First-principles data

The initial uptake of MoO2Cl2 after the inhibitor butylphosphonic acid (100 Pa; a full layer wherever it stays) on bare molybdenum(110) versus amorphous HfO₂, OH coverage 6.7 nm⁻² (precursor at 10 Pa) was studied in transition-state theory on rev-vdW-DF2//r²SCAN+rVV10 (no better than guessing on published processes) (remark: this method missed its lab check on sticking probabilities; first steps on ideal surfaces, not a film's selectivity; one patch of a glass that a learned potential made; this approach missed its lab check on selectivity; uptake on HfO2 is rough), where its log10 of the uptake rate ratio of Mo(110) to HfO₂ at 250 °C equals -21.6.